Calculated properties

compound; space group; system; theory; remark; result
alpha-quartz SiO2; P3221; Mg on Si's site next to P on Si's site, charge 0, spin 1/2, about C1 symmetry, nucleus: Si with 4 O at 1.60 to 1.65 Å, 1.65 Å from the atom with the most spin; HSE06 hybrid DFT; HSE06, which gave the structure, may spread the hole too far; "Voronoi atomic spin population ρ -0.005 electrons; s contribution to the site's PAW-sphere spin magnetisation -0.004 electrons; net p-electron spin within the atom's projector augmented-wave sphere -0.008 electrons; Nd↑ − Nd↓ in the atom's PAW sphere 0.002 electrons"
the second transition state in the aqueous cleavage of the Si-C bond of SiF3-CH3 (a cluster model of a low-k organosilicate) by H3PO4; -; "3 further explicit waters, etchant at 1 mol/L, associative path; at this point: Si-O forms, Si-C breaks and H transfer"; B3LYP-D4/C-PCM; -; "d(Si–C) for the bond to the leaving group 2.036 Å; magnitude of the imaginary wavenumber 1038 cm-1; forming Si–O bond distance 3.099 Å; angle between the forming bond and the leaving-group bond 58 degrees"
amorphous InGaZnO4; -; O atom (neighbours Zn at 1.90 Å (which has 4 O), Zn at 1.97 Å (5 O), In at 2.11 Å (6 O), Zn at 2.26 Å (5 O)), sample 3, generated by quenching, no defect introduced; r²SCAN ΔSCF; "not checked against measurements; a learned potential made the glass"; ΔBE(O 1s) relative to the O mean in the defect-free film -0.75 eV
hydroxylated β-Ga2O3(010), with 5.8 terminal OH and 5.8 bridging OH per nm²; -; "O atom (in ClMoO2; bonded to Mo, and to Ga of the surface; accepting an H bond from O) of the adsorbed product of the step O-H* + MoO2Cl2 → O-MoO2Cl* + HCl, coverage 0.73 per nm²"; r²SCAN on r²SCAN+rVV10 geometries; the product may have lower forms; "Bader effective charge of oxygen in the ground state -0.95 e; Bader charge on core-ionised O, counting the hole's positive charge -0.63 e; extra electrons in the adsorbate's Bader volumes with the core hole relative to the ground state (overestimate of charge transfer) 0.37"